First-principles data

compound & case & method & remark & result \\
\hline
Cu(111) (clean surface) & bis(ethylcyclopentadienyl)ruthenium adsorbed on a full inhibitor layer of pyrrole (bound by pyrrole → C4H4N* + ½ H2; 4.0 per nm²), 1.48 nm² supercell & r²SCAN+rVV10 & not checked against measurements & molecular adsorption energy (negative if bound) -1.01 eV \\
a-InGaZnO$_{4}$ at a low density of 4.75 g/cm³ & In atom (bonded to 4 O; 3.60 Å from the defect) at an O vacancy (charge 0; the missing O was bonded to 1 In, 1 Ga and 2 Zn; nearest metals Zn at 2.1 Å, Ga at 2.2 Å, In at 2.3 Å, Zn at 2.4 Å and Zn at 3.0 Å) & DFT-r2SCAN & not checked against measurements; a learned potential made the glass; with the core hole its sign may differ & initial-state In 1s binding-energy shift (relative to its element's mean in the defect-free film) 0.29 eV; initial-state In 1s binding-energy shift (relative to the same atom without the defect) -0.19 eV \\
clean Si(001)-(2×1) with one Ge atom in the nearest equivalent top-layer site not bonded to the reaction site & reaction SiH4(g) → SiH3* + H* (dissociative adsorption) at the two atoms of one dimer (bare Si and bare Si), 2.36 nm² surface cell & transition-state theory on r²SCAN+rVV10 & this method missed its lab check on barriers & log10 of the rate constant of crossing the barrier in s⁻¹ (from the adsorbed state, 800 °C) 11.0; log10 of the rate constant of crossing the barrier in s⁻¹ (from the adsorbed state, 1000 °C) 11.2 \\
solid Ni(C13H15)2 (C13H15 has SMILES CC(C)(C)[c-]1ccc2ccccc21) & molecular solid, P$\bar{1}$, 2 f.u. per primitive cell & r²SCAN-D4//rev-vdW-DF2 & the same calculation in rev-vdW-DF2 missed its lab check on differences between like compounds; the crystal's structure is less sure, from a coarse mesh & static sublimation energy (no vibrations) 128.0 kJ/mol; sublimation enthalpy at 298 K (estimated as the static energy minus 2RT) 123.0 kJ/mol; D4 dispersion part of the static sublimation energy 92.3 kJ/mol \\
the reaction cyclo[CH(SiH3)CHCHCHCH]* → (Cp)* + SiH3* on Si/Ti-terminated C54-TiSi2(131) (axes a < b < c) & - & harmonic transition-state theory on rev-vdW-DF2 & this method missed its lab check on barriers & log10 of the forward rate constant in s⁻¹ (200 °C) 7.3; log10 of the forward rate constant in s⁻¹ (300 °C) 8.4; log10 of the forward rate constant in s⁻¹ (400 °C) 9.2; log10 of the backward rate constant in s⁻¹ (300 °C, per site at unit coverages) -3.0; log10 of the reaction probability per collision from the gas (300 °C) 0.0 \\
CH$_{2}$* → CH* + H* on Pt(111) & - & rev-vdW-DF2 & this method missed its lab check & activation barrier from the adsorbed reactant 0.18 eV \\
Ru(0001) (clean surface) & reaction C3H8ClSi* + H2O → SiMe3Cl + OH* at a full inhibitor layer of chlorotrimethylsilane (bound by SiMe3Cl → SiC3H8Cl* + ½ H2; 1.9 per nm²), 1.57 nm² surface unit cell, gas-phase pressure of 10 Pa & transition-state theory on optB88-vdW//r²SCAN+rVV10 & r2SCAN+rVV10 missed its lab check on layers' densities and losses; a barrierless path may exist; some of the layer's molecules broke further as it was packed; the reference surface relaxed to a lower form; the surface rearranged as it relaxed & log10 of the reverse rate constant in s⁻¹ (250 °C) 2.3; log10 of the reaction probability per collision (250 °C) -10.1 \\
L21 Ni$_{2}$ZnGe & monocrystalline with (111) top facet, current flow in the plane of that facet and normal to [10$\bar{1}$], zero surface specularity & r²SCAN + a Boltzmann size-effect model & not checked against measurements; its bulk resistivity comes from a calculation that missed its lab check & square-wire resistivity at 295 K (5 nm wide) 28.8 μΩ cm; square-wire resistivity at 295 K (10 nm wide) 21.5 μΩ cm; square-wire resistivity at 295 K (20 nm wide) 17.8 μΩ cm \\
diamond cubic Si & titanium in an interstitial position (Ti$_{i}$), charge +1, spin 3/2, about Td symmetry, nucleus: Si with 4 Si at 2.33 to 2.42 Å and 1 Ti at 2.47 Å, 2.47 Å from the atom with the most spin, mean of 4 alike & DD-PBE0 on HSE06 geometries & the isotropic part lacks core polarization & isotropic ²⁹Si hyperfine coupling a 3.15 MHz; axial ²⁹Si hyperfine coupling b (A∥ = a + 2b) -0.77 MHz \\
reaction Ir(acac)(CO)2* + H* → Ir(CO)2* + Hacac* on Al/Ir-terminated IrAl(110) & Hacac: acetylacetone (enol), acac: acetylacetonate & rev-vdW-DF2 & this method puts whole depositions too far uphill & reaction energy (each species adsorbed separately) 0.03 eV \\
amorphous In-Ga-Zn oxide (In:Ga:Zn = 1:1:2) & Ga atom (bonded to 4 O; 2.98 Å from the defect) at an O vacancy holding two H (charge 0; as two H on metals; the missing O was bonded to 1 In and 3 Zn; nearest metals Zn at 1.8 Å, In at 2.1 Å, Zn at 2.1 Å, Zn at 2.6 Å and Zn at 3.5 Å) & DFT-r2SCAN & not checked against measurements; a learned potential made the glass; with the core hole its sign may differ & initial-state Ga 1s binding-energy shift (relative to its element's mean in the defect-free film) 0.52 eV; initial-state Ga 1s binding-energy shift (relative to the same atom without the defect) 0.23 eV \\
β-ZrF4(100) with one added ZrF4 unit & reaction Zr(C2H5)2* + 2 F* → ZrF2(C2H5)2(g) at the added Zr atom (originally bonded to 6 F), 1.54 nm² cell & ωB97M-V//r²SCAN+rVV10 & not checked against measurements & desorption energy of the etch product 2.62 eV \\
outward diffusion of H at the stepped Ir(211) surface & 1.4 H atoms/nm², from its most stable site 2.15 to 4.3 Å deep to that up to 2.15 Å deep & RPBE on rescaled rev-vdW-DF2 geometries & - & overall barrier (without zero-point energy) 0.34 eV \\
gas-phase dissociative electron attachment e⁻ + SiMe3(acac) → SiMe2(acac)⁻ (rearranged) + CH3 & acac: acetylacetonato & B2GP-PLYP-D3(BJ)//ωB97X-D3(BJ) & not checked against measurements & thermochemical threshold energy at 0 K 1.85 eV \\
gaseous LaCl⁺ & doublet, cation of: lanthanum monochloride & ωB97X-D3(BJ) & - & Hirshfeld charge on the La atom 1.21 e; Hirshfeld charge on the Cl atom -0.21 e; Hirshfeld spin population on the La atom 0.99; Hirshfeld spin population on the Cl atom 0.01 \\
one Nb atom on free-standing monolayer 1H-WS2 with two neighbouring empty S columns & where it lands & r²SCAN+rVV10 & - & Bader charge of Nb 0.87 e; Hirshfeld moment of Nb 0.02 μB; net spin moment 1 μB; shortest Nb-W distance 2.54 Å; shortest Nb-S distance 2.57 Å \\